Simulation summary

crystal & symmetry & case & functional & result \\
\hline
CaLaNi4Ge2 & P-6m2, no. 187 & (11-20) face, 10.2 Å slab & DFT (LDA) & workfunction 3.68 eV \\
V2W5 & C2/m, no. 12 & (001) face, 13.7 Å slab & DFT-r2SCAN & electronic DOS in a window of about ±0.2 eV centered on the Fermi energy 0.629 states/eV per atom \\